Relaxed structures from a DFT study of these cases:
- an O vacancy with added Cl near the interface of orthorhombic HfO2(100) on amorphous SiO2
- an O vacancy near the interface of orthorhombic HfO2(100) on amorphous SiO2

They can include metastable forms and reference structures, such as a clean host or a free molecule. Learned potentials proposed many of the starting structures, and made any amorphous part.

A periodic cell (ClHf50O173Si37, charge -1), relaxed in r2SCAN:
261
Lattice="11.2608 0 0 0.0512 11.2991 0 0 0 25.829" pbc="T T T"
O 11.146 10.234 0.004
O 6.694 1.097 0.088
O 2.859 6.034 0.133
O 4.919 7.658 0.208
O 9.264 1.919 0.269
O 0.328 6.782 0.301
O 7.223 8.861 0.255
O 4.856 4.167 0.361
O 2.429 10.933 0.368
Hf 2.387 1.848 0.933
Hf 9.064 4.129 0.92
Hf 1.083 4.976 0.94
Hf 3.537 9.327 1.094
Hf 11.242 8.592 1.169
Hf 6.796 10.717 1.219
Hf 5.863 2.809 1.3
Hf 4.605 5.88 1.265
Hf 10.413 0.621 1.405
Hf 8.184 7.397 1.387
O 4.22 1.609 1.741
O 8.745 10.713 1.708
O 10.854 3.701 1.805
O 6.541 6.201 1.84
O 1.844 8.427 1.861
O 0.939 1.097 2.415
O 7.654 3.33 2.365
O 2.001 3.404 2.393
O 5.318 10.054 2.362
O 8.842 5.597 2.545
O 9.886 7.908 2.532
O 3.179 5.574 2.613
O 4.137 7.885 2.636
O 10.984 10.201 2.638
O 6.458 1.025 2.663
O 0.701 6.113 2.917
O 5.271 4.023 2.97
O 7.477 8.623 2.978
O 3.015 10.675 2.967
O 9.757 1.629 3.072
Hf 4.599 0.524 3.57
Hf 0.25 2.852 3.581
Hf 7.021 5.108 3.608
Hf 2.399 7.302 3.594
Hf 9.235 9.662 3.689
Hf 5.63 8.557 3.938
Hf 1.259 10.843 3.942
Hf 7.911 1.816 3.967
Hf 3.401 4.072 3.975
Hf 10.248 6.287 3.994
O 3.456 1.974 4.38
O 5.793 6.494 4.448
O 10.277 4.222 4.474
O 1.234 8.757 4.463
O 8.052 11.058 4.474
O 0.493 1.29 4.973
O 7.252 3.559 4.991
O 9.509 8.084 5.025
O 5.033 10.315 4.964
O 2.717 5.81 5.074
O 6.131 1.297 5.213
O 1.646 3.549 5.159
O 8.416 5.811 5.187
O 3.926 8.039 5.231
O 10.662 10.346 5.206
O 9.106 2.017 5.707
O 4.644 4.258 5.668
O 0.147 6.519 5.688
O 6.909 8.786 5.656
O 2.452 11.047 5.654
Hf 2.289 1.804 6.219
Hf 4.543 6.319 6.25
Hf 0.049 8.612 6.235
Hf 6.81 10.862 6.225
Hf 9.05 4.071 6.259
Hf 10.309 0.63 6.568
Hf 5.838 2.867 6.582
Hf 1.326 5.125 6.619
Hf 8.056 7.402 6.582
Hf 3.618 9.639 6.572
O 4.131 1.718 7.041
O 10.86 3.983 7.131
O 6.37 6.224 7.102
O 1.89 8.486 7.069
O 8.63 10.762 7.115
O 0.827 1.134 7.527
O 7.6 3.415 7.639
O 3.128 5.636 7.631
O 9.848 7.923 7.608
O 5.387 10.179 7.562
O 6.513 1.133 7.831
O 1.952 3.392 7.817
O 8.719 5.654 7.826
O 11.006 10.175 7.762
O 4.22 7.951 7.877
O 5.254 3.938 8.35
O 0.738 6.258 8.312
O 7.475 8.517 8.331
O 3.046 10.757 8.269
O 9.728 1.737 8.357
Hf 4.728 0.598 8.833
Hf 2.438 7.444 8.842
Hf 9.198 9.688 8.82
Hf 0.185 2.845 8.905
Hf 6.91 5.186 8.914
Hf 1.229 10.872 9.131
Hf 3.425 4.05 9.196
Hf 10.123 6.387 9.182
Hf 7.874 1.904 9.276
Hf 5.664 8.607 9.308
O 3.481 1.955 9.632
O 1.231 8.793 9.65
O 5.643 6.55 9.717
O 10.452 4.367 9.908
O 8.241 11.173 9.931
O 0.672 1.285 10.068
O 2.692 5.866 10.163
O 9.487 8.138 10.206
O 5.106 10.388 10.152
O 7.281 3.647 10.284
O 10.662 10.368 10.277
O 6.122 1.344 10.444
O 8.388 5.886 10.403
O 1.704 3.512 10.486
O 3.888 8.184 10.712
O 0.031 6.625 10.948
O 9.145 2.161 11.02
O 4.5 4.374 10.967
O 6.893 8.847 11.012
O 2.382 10.916 10.957
Hf 11.299 8.67 11.383
Hf 2.47 1.632 11.478
Hf 1.187 5.16 11.471
Hf 4.381 6.376 11.536
Hf 9.761 0.338 11.598
Hf 8.928 4.143 11.563
Hf 6.589 10.861 11.612
Hf 5.418 2.806 11.877
Hf 8.122 7.444 11.879
O 6.345 6.181 12.146
O 1.691 8.432 12.339
Hf 3.211 9.657 12.317
O 10.909 4.155 12.534
O 8.298 10.97 12.56
O 2.553 5.972 12.758
O 10.762 10.188 12.836
Cl 0.358 1.327 12.911
O 9.84 8.018 12.884
O 5.938 1.122 13.029
O 8.768 5.734 12.963
O 3.312 0.597 13.09
O 5.169 10.151 13.095
O 1.971 3.471 13.365
O 8.016 3.5 13.364
O 4.572 7.165 13.504
O 4.659 3.4 13.622
O 7.221 7.97 13.649
Si 6.13 6.808 13.692
Si 4.748 0.32 13.805
Si 0.442 3.938 13.928
Si 10.209 9.174 13.976
Si 8.063 4.896 14.192
O 2.751 9.758 14.3
Si 3.3 3.549 14.402
Si 2.282 6.084 14.408
O 0.748 5.448 14.459
O 6.641 5.584 14.657
O 0.236 8.764 14.839
O 11.068 2.978 14.996
O 3.225 4.989 15.125
O 9.067 9.528 15.068
Si 1.803 8.91 15.242
O 2.34 7.385 15.309
O 4.767 0.602 15.425
O 2.919 2.398 15.485
O 9.022 5.003 15.501
O 0.446 0.422 15.934
Si 11.123 1.902 16.186
Si 4.138 1.793 16.358
O 5.121 3.091 16.531
O 9.571 1.664 16.57
O 9.572 7.412 16.566
Si 9.139 8.98 16.599
Si 9.525 5.818 16.802
O 1.689 9.548 16.753
Si 0.499 10.578 17.111
O 7.547 3.108 17.335
O 10.917 5.127 17.276
O 10.308 9.851 17.33
O 0.656 2.685 17.364
O 7.701 9.152 17.38
Si 6.068 3.563 17.746
Si 8.754 2.196 17.845
O 3.685 1.392 17.875
O 8.615 5.559 18.095
Si 11.144 3.819 18.215
O 6.078 5.137 18.163
O 0.718 0.12 18.476
O 8.157 0.918 18.618
O 9.772 3.098 18.741
Si 7.028 8.907 18.854
O 5.601 2.718 19.046
Si 7.328 5.805 18.991
O 5.419 9.051 19.158
Si 4.266 1.854 19.334
O 7.282 7.379 19.262
O 0.779 4.226 19.467
O 1.306 6.865 19.679
O 0.609 9.365 19.924
O 7.749 9.936 19.872
Si 0.321 10.939 19.946
Si 8.428 0.067 19.955
O 4.703 0.539 20.14
O 10.032 11.161 20.217
O 3.32 2.693 20.375
O 7.5 5.087 20.425
Si 1.215 5.424 20.417
O 3.085 8.712 20.444
Si 1.544 8.229 20.527
Si 4.692 8.78 20.602
O 2.685 5.148 20.991
O 1.044 0.449 21.09
O 7.899 0.936 21.182
O 5.121 4.368 21.18
O 5.218 7.426 21.321
Si 3.613 3.921 21.429
Si 4.699 0.179 21.721
Si 6.612 4.639 21.693
O 0.189 5.532 21.665
O 5.096 9.911 21.697
O 0.986 7.994 22.037
O 7.245 3.285 22.277
O 3.276 0.419 22.379
Si 7.23 1.687 22.404
Si 1.706 0.676 22.529
O 5.737 1.094 22.558
O 6.508 5.78 22.84
Si 0.423 6.667 22.802
Si 5.469 7.026 22.874
O 3.436 3.67 23.024
O 1.422 2.165 23.102
O 4.079 6.704 23.615
O 10.322 6.795 23.647
O 1.214 10.904 23.625
O 8.116 1.391 23.732
O 6.171 8.231 23.721
O 1.602 6.275 23.812
Si 2.535 2.859 24.105
Si 2.816 6.989 24.628
O 3.316 1.736 24.937
O 2.647 8.515 25.122
Si 7.907 1.932 25.218
Si 10.129 6.448 25.235
Si 5.849 8.693 25.218
Si 1.132 11.079 25.212
O 1.877 3.591 25.453
O 10.628 4.8 25.471
O 7.414 3.435 25.555
O 5.179 10.122 25.585
O 0.572 1.25 25.722
O 8.584 5.901 25.776
O 9.629 7.995 25.822

A periodic cell (ClHf50O173Si37, charge +4, net moment 1 μB), relaxed in r2SCAN:
261
Lattice="11.2608 0 0 0.0512 11.2991 0 0 0 25.829" pbc="T T T"
O 11.132 10.234 0.037
O 6.713 1.081 0.128
O 2.805 6 0.052
O 4.697 7.786 0.209
O 9.264 1.897 0.301
O 0.308 6.728 0.292
O 7.13 8.816 0.293
O 2.43 10.854 0.358
O 4.841 4.184 0.456
Hf 2.42 1.838 0.944
Hf 9.053 4.1 0.927
Hf 1.038 4.913 0.913
Hf 11.262 8.556 1.144
Hf 4.572 5.966 1.205
Hf 6.828 10.716 1.242
Hf 5.876 2.802 1.329
Hf 3.63 9.498 1.331
Hf 10.434 0.608 1.424
Hf 8.185 7.385 1.371
O 8.768 10.686 1.742
O 4.236 1.573 1.812
O 1.927 8.406 1.761
O 10.848 3.684 1.859
O 6.498 6.211 1.85
O 7.675 3.323 2.412
O 2.019 3.399 2.442
O 0.962 1.086 2.488
O 9.9 7.902 2.523
O 5.362 10.094 2.46
O 3.248 5.583 2.613
O 8.831 5.597 2.567
O 6.504 1.026 2.719
O 4.174 7.915 2.71
O 11.024 10.177 2.666
O 0.728 6.128 2.93
O 7.5 8.609 3.018
O 3.045 10.672 3.05
O 9.786 1.6 3.138
O 5.309 3.915 3.086
Hf 4.664 0.568 3.646
Hf 0.274 2.84 3.606
Hf 7.015 5.09 3.606
Hf 2.409 7.289 3.577
Hf 9.25 9.658 3.679
Hf 7.95 1.814 4.002
Hf 3.43 4.061 3.974
Hf 10.256 6.285 3.977
Hf 5.669 8.554 3.99
Hf 1.248 10.857 3.99
O 3.467 1.958 4.49
O 10.306 4.216 4.527
O 5.819 6.493 4.496
O 1.263 8.752 4.468
O 8.071 11.049 4.538
O 9.546 8.078 5.029
O 5.05 10.326 5.04
O 0.506 1.304 5.094
O 7.294 3.56 5.058
O 2.748 5.811 5.081
O 1.67 3.548 5.213
O 8.435 5.81 5.194
O 6.131 1.301 5.284
O 3.948 8.052 5.273
O 10.683 10.352 5.253
O 4.653 4.243 5.729
O 0.162 6.502 5.722
O 6.933 8.8 5.717
O 9.123 2.001 5.801
O 2.434 11.045 5.753
Hf 4.569 6.319 6.24
Hf 0.09 8.598 6.223
Hf 2.295 1.808 6.267
Hf 9.083 4.075 6.25
Hf 6.841 10.86 6.256
Hf 10.345 0.62 6.628
Hf 5.863 2.885 6.614
Hf 1.362 5.12 6.616
Hf 8.098 7.392 6.551
Hf 3.639 9.635 6.588
O 6.404 6.212 7.118
O 1.923 8.468 7.1
O 4.121 1.75 7.199
O 10.895 3.937 7.204
O 8.649 10.793 7.205
O 9.866 7.946 7.614
O 0.855 1.14 7.742
O 7.637 3.427 7.715
O 3.157 5.628 7.665
O 5.399 10.202 7.651
O 8.767 5.662 7.814
O 11.045 10.164 7.809
O 6.536 1.132 7.917
O 1.996 3.371 7.884
O 4.274 7.943 7.862
O 5.285 3.931 8.41
O 0.773 6.235 8.358
O 7.502 8.51 8.355
O 3.054 10.746 8.386
O 9.758 1.698 8.505
Hf 2.502 7.423 8.824
Hf 9.218 9.662 8.827
Hf 4.73 0.619 8.867
Hf 0.181 2.877 8.923
Hf 6.939 5.226 8.877
Hf 10.163 6.4 9.135
Hf 3.46 4.041 9.221
Hf 1.231 10.824 9.2
Hf 7.877 1.961 9.297
Hf 5.68 8.645 9.272
O 1.251 8.765 9.647
O 5.656 6.563 9.706
O 10.365 4.365 9.871
O 3.517 1.9 9.975
O 8.317 11.205 10.13
O 2.726 5.801 10.188
O 9.565 8.112 10.192
O 5.099 10.427 10.237
O 10.676 10.314 10.307
O 7.277 3.723 10.368
O 8.385 5.954 10.381
O 0.454 1.283 10.494
O 6.149 1.45 10.508
O 1.663 3.498 10.486
O 3.859 8.146 10.572
O 4.585 4.277 11.024
O 11.274 6.566 11.035
O 6.974 8.96 10.964
O 9.066 2.25 11.144
O 2.278 10.87 11.123
Hf 4.429 6.361 11.445
Hf 0.115 8.622 11.375
Hf 9.893 0.462 11.475
Hf 2.284 1.601 11.495
Hf 9.012 4.296 11.493
Hf 1.252 5.159 11.547
Hf 6.564 10.941 11.575
Hf 8.185 7.558 11.832
Hf 5.931 3.067 12.021
O 6.353 6.326 12.147
O 1.74 8.293 12.338
Hf 3.317 9.456 12.316
O 10.895 3.938 12.427
O 8.251 0.003 12.739
O 2.711 5.875 12.767
O 9.807 8.444 12.773
O 3.402 0.984 13.021
O 5.973 1.255 12.981
O 8.823 5.834 12.982
O 10.847 10.668 12.963
O 7.493 3.83 13.144
O 5.15 10.334 13.053
O 1.944 3.275 13.224
O 4.553 7.609 13.21
O 4.612 3.416 13.492
O 7.238 8.245 13.523
Si 6.075 7.17 13.586
Si 4.755 0.486 13.782
Si 0.422 3.749 13.822
Si 10.282 9.484 13.977
Cl 8.519 0.933 14.136
Si 7.845 5.141 14.132
O 0.723 5.314 14.204
O 2.79 9.787 14.216
Si 3.28 3.442 14.339
Si 2.248 5.995 14.369
O 6.507 5.965 14.617
O 11.138 2.552 14.668
O 0.3 8.831 14.673
O 3.113 4.861 15.095
O 9.139 9.614 15.1
O 2.321 7.348 15.163
Si 1.842 8.909 15.169
O 4.813 0.667 15.391
O 2.916 2.321 15.434
O 8.757 4.914 15.433
O 0.349 0.242 15.955
Si 11.084 1.749 16.092
O 9.475 7.324 16.338
O 9.501 1.708 16.431
Si 4.139 1.811 16.381
O 5.08 3.139 16.515
Si 9.148 8.906 16.582
Si 9.411 5.752 16.695
O 1.747 9.459 16.693
O 10.827 5.011 16.977
O 0.633 2.644 17.156
Si 0.527 10.422 17.16
O 7.509 3.092 17.302
O 7.725 9.102 17.36
O 10.384 9.618 17.37
Si 6.047 3.586 17.747
Si 8.728 2.187 17.786
O 3.681 1.387 17.872
Si 11.139 3.794 18.026
O 6.1 5.161 18.13
O 8.641 5.556 18.077
O 0.84 11.252 18.506
O 8.183 0.894 18.553
O 9.806 3.068 18.623
Si 7.052 8.896 18.853
O 5.575 2.737 19.034
Si 7.346 5.806 18.99
O 5.44 9.036 19.131
O 0.825 4.288 19.199
Si 4.263 1.847 19.347
O 7.325 7.374 19.277
O 1.336 6.877 19.634
O 7.769 9.949 19.844
Si 8.438 0.085 19.93
Si 0.328 10.891 20.005
O 4.713 0.533 20.139
O 0.544 9.314 20.159
O 10.047 11.212 20.174
Si 1.177 5.401 20.284
O 3.312 2.67 20.387
O 7.489 5.048 20.403
O 3.086 8.733 20.426
Si 1.577 8.176 20.579
Si 4.697 8.783 20.569
O 2.577 5.074 20.999
O 1.058 0.457 21.103
O 7.902 0.982 21.138
O 5.078 4.421 21.177
O 5.202 7.419 21.293
Si 3.587 3.911 21.427
O 0.048 5.475 21.461
Si 4.716 0.159 21.719
Si 6.589 4.638 21.677
O 5.113 9.893 21.679
O 1.152 7.766 22.111
O 7.191 3.285 22.292
O 3.297 0.389 22.407
Si 7.23 1.687 22.387
Si 1.727 0.646 22.537
O 5.758 1.054 22.569
Si 0.379 6.449 22.709
O 6.521 5.797 22.823
Si 5.45 7.007 22.83
O 3.459 3.639 23.036
O 1.442 2.117 23.161
O 4.037 6.585 23.521
O 10.332 6.687 23.622
O 1.229 10.868 23.645
O 8.118 1.402 23.731
O 1.517 5.813 23.69
O 6.031 8.225 23.758
Si 2.57 2.826 24.113
Si 2.695 6.655 24.397
O 2.258 8.218 24.811
O 3.365 1.732 24.992
Si 7.912 1.916 25.218
Si 10.115 6.409 25.212
Si 5.745 8.73 25.24
Si 1.123 11.062 25.222
O 1.9 3.547 25.49
O 10.605 4.74 25.488
O 7.403 3.412 25.603
O 5.147 10.18 25.684
O 0.603 1.231 25.782
O 8.578 5.878 25.795
O 9.629 7.973 25.804

A periodic cell (ClHf50O173Si37, charge +2, net moment 1 μB), relaxed in r2SCAN:
261
Lattice="11.2608 0 0 0.0512 11.2991 0 0 0 25.829" pbc="T T T"
O 11.143 10.242 0.033
O 6.694 1.086 0.134
O 2.859 6.024 0.159
O 4.928 7.653 0.209
O 9.258 1.909 0.313
O 0.323 6.761 0.323
O 7.228 8.85 0.274
O 4.84 4.137 0.433
O 2.433 10.919 0.388
Hf 2.405 1.842 0.935
Hf 9.067 4.114 0.937
Hf 1.079 4.951 0.918
Hf 3.532 9.281 1.04
Hf 11.238 8.582 1.167
Hf 6.791 10.696 1.237
Hf 5.874 2.786 1.344
Hf 4.606 5.884 1.264
Hf 10.419 0.613 1.429
Hf 8.188 7.381 1.387
O 4.215 1.593 1.798
O 10.858 3.693 1.847
O 8.745 10.703 1.754
O 6.543 6.176 1.869
O 1.839 8.422 1.883
O 7.668 3.319 2.417
O 2.015 3.396 2.436
O 5.309 10.062 2.393
O 0.936 1.095 2.473
O 9.884 7.902 2.542
O 8.853 5.583 2.573
O 4.146 7.884 2.626
O 6.467 1.014 2.715
O 3.23 5.571 2.664
O 10.992 10.188 2.67
O 0.719 6.107 2.956
O 7.472 8.613 3.002
O 9.765 1.613 3.132
O 5.29 3.96 3.057
O 3.003 10.675 3.056
Hf 4.587 0.515 3.588
Hf 0.26 2.84 3.595
Hf 7.019 5.09 3.619
Hf 2.405 7.299 3.581
Hf 9.225 9.661 3.684
Hf 5.617 8.56 3.932
Hf 7.916 1.803 3.994
Hf 3.409 4.052 3.995
Hf 10.257 6.279 3.99
Hf 1.247 10.84 3.972
O 3.454 1.947 4.484
O 10.29 4.21 4.529
O 5.785 6.489 4.477
O 1.232 8.744 4.5
O 8.044 11.044 4.524
O 9.519 8.072 5.037
O 5.026 10.31 5.011
O 0.489 1.296 5.074
O 7.267 3.548 5.052
O 2.718 5.803 5.112
O 1.65 3.54 5.216
O 8.413 5.801 5.196
O 3.907 8.048 5.228
O 10.645 10.345 5.247
O 6.118 1.288 5.284
O 4.639 4.24 5.727
O 0.132 6.494 5.744
O 6.899 8.782 5.686
O 9.103 2 5.78
O 2.407 11.038 5.756
Hf 4.54 6.319 6.229
Hf 0.059 8.6 6.228
Hf 6.809 10.844 6.236
Hf 2.272 1.796 6.258
Hf 9.068 4.064 6.251
Hf 8.069 7.393 6.546
Hf 10.323 0.62 6.604
Hf 5.838 2.862 6.604
Hf 1.339 5.113 6.63
Hf 3.605 9.625 6.574
O 6.378 6.205 7.111
O 1.896 8.46 7.107
O 4.091 1.741 7.191
O 10.875 3.932 7.2
O 8.627 10.78 7.166
O 9.841 7.939 7.623
O 5.361 10.188 7.618
O 0.828 1.135 7.715
O 7.607 3.418 7.698
O 3.139 5.615 7.675
O 8.746 5.653 7.816
O 4.24 7.926 7.839
O 11.022 10.165 7.798
O 6.494 1.119 7.901
O 1.967 3.362 7.894
O 7.476 8.509 8.334
O 9.73 1.713 8.45
O 5.261 3.912 8.408
O 0.749 6.233 8.367
O 3.021 10.737 8.38
Hf 2.466 7.422 8.831
Hf 9.193 9.681 8.814
Hf 4.7 0.599 8.86
Hf 0.157 2.852 8.928
Hf 6.918 5.204 8.865
Hf 10.135 6.415 9.148
Hf 3.436 4.032 9.221
Hf 5.659 8.618 9.247
Hf 1.19 10.833 9.2
Hf 7.852 1.933 9.27
O 5.623 6.529 9.69
O 1.219 8.769 9.659
O 10.356 4.361 9.876
O 3.483 1.891 9.952
O 8.242 11.215 9.989
O 2.699 5.79 10.189
O 9.527 8.136 10.212
O 5.087 10.389 10.19
O 10.629 10.339 10.289
O 0.48 1.263 10.43
O 7.247 3.708 10.369
O 8.366 5.942 10.376
O 6.105 1.436 10.517
O 1.64 3.501 10.507
O 3.833 8.122 10.562
O 4.562 4.244 11.03
O 11.24 6.57 11.025
O 6.894 8.873 10.95
O 9.047 2.213 11.06
O 2.275 10.857 11.136
Hf 4.419 6.332 11.43
Hf 0.072 8.675 11.401
Hf 9.741 0.395 11.547
Hf 2.263 1.602 11.477
Hf 8.991 4.261 11.47
Hf 1.21 5.175 11.546
Hf 6.551 10.892 11.565
Hf 8.168 7.543 11.841
Hf 5.919 3.026 12.022
O 6.337 6.273 12.144
O 1.716 8.251 12.329
Hf 3.282 9.423 12.285
O 10.865 3.888 12.442
O 8.33 10.718 12.495
O 2.722 5.844 12.747
O 9.832 8.261 12.841
O 10.938 10.438 12.845
O 3.451 1.037 12.989
O 6.059 1.207 13.014
O 8.8 5.782 12.96
O 5.106 10.319 13.022
O 7.481 3.786 13.149
O 1.916 3.242 13.248
O 4.542 7.563 13.213
O 4.615 3.4 13.514
O 7.222 8.177 13.546
Si 6.058 7.106 13.583
Si 4.778 0.479 13.756
Si 0.408 3.768 13.831
Cl 8.978 1.181 13.882
Si 10.268 9.4 13.956
Si 7.841 5.101 14.122
O 0.715 5.357 14.119
O 2.762 9.78 14.19
Si 3.263 3.418 14.332
Si 2.254 5.998 14.336
O 6.489 5.9 14.617
O 0.277 8.812 14.743
O 11.15 2.703 14.844
O 3.069 4.841 15.086
O 9.137 9.637 15.082
O 2.33 7.341 15.152
Si 1.836 8.901 15.159
O 4.81 0.643 15.373
O 8.781 4.942 15.423
O 2.919 2.311 15.451
O 0.46 0.316 15.948
Si 11.147 1.795 16.202
Si 4.157 1.791 16.366
O 9.505 7.357 16.36
O 5.11 3.111 16.498
O 9.599 1.632 16.616
Si 9.176 8.947 16.57
Si 9.425 5.777 16.689
O 1.78 9.471 16.685
O 10.832 5.031 17.018
Si 0.576 10.466 17.128
O 0.67 2.684 17.296
O 7.547 3.101 17.29
O 10.412 9.69 17.336
O 7.756 9.128 17.369
Si 6.073 3.569 17.726
O 3.711 1.368 17.863
Si 8.746 2.206 17.86
Si 11.129 3.842 18.11
O 6.099 5.145 18.119
O 8.63 5.581 18.056
O 0.843 0.012 18.469
O 8.103 0.969 18.652
O 9.784 3.132 18.703
Si 7.074 8.907 18.857
O 5.598 2.725 19.016
Si 7.339 5.807 18.974
O 5.467 9.07 19.161
Si 4.282 1.843 19.336
O 0.773 4.36 19.304
O 7.306 7.375 19.261
O 1.363 6.918 19.679
O 7.827 9.931 19.852
Si 8.452 0.086 19.956
O 0.566 9.359 20.044
Si 0.36 10.94 19.954
O 4.73 0.539 20.145
O 10.078 11.271 20.096
O 3.319 2.674 20.362
O 7.503 5.06 20.389
Si 1.229 5.458 20.363
O 3.106 8.792 20.437
Si 1.585 8.254 20.572
Si 4.718 8.806 20.599
O 2.678 5.115 20.955
O 1.067 0.466 21.097
O 7.947 0.886 21.237
O 5.128 4.342 21.168
O 5.196 7.43 21.317
Si 3.616 3.906 21.414
O 0.201 5.535 21.617
Si 4.725 0.182 21.731
Si 6.622 4.622 21.67
O 5.147 9.92 21.705
O 1.089 7.949 22.093
O 7.278 3.279 22.259
O 3.298 0.404 22.396
Si 7.253 1.683 22.414
Si 1.729 0.665 22.538
O 5.751 1.113 22.563
O 6.513 5.771 22.811
Si 0.453 6.622 22.796
Si 5.47 7.012 22.859
O 3.443 3.664 23.018
O 1.44 2.145 23.134
O 4.087 6.683 23.625
O 10.35 6.758 23.649
O 1.226 10.899 23.644
O 6.18 8.209 23.72
O 8.114 1.4 23.766
O 1.601 6.19 23.839
Si 2.56 2.853 24.106
Si 2.813 6.944 24.619
O 3.344 1.744 24.967
O 2.636 8.474 25.13
Si 7.901 1.923 25.248
Si 10.134 6.43 25.232
Si 5.867 8.682 25.209
Si 1.133 11.078 25.226
O 1.89 3.578 25.466
O 10.627 4.773 25.491
O 7.404 3.423 25.611
O 5.189 10.105 25.598
O 0.583 1.246 25.767
O 8.59 5.886 25.795
O 9.632 7.98 25.823
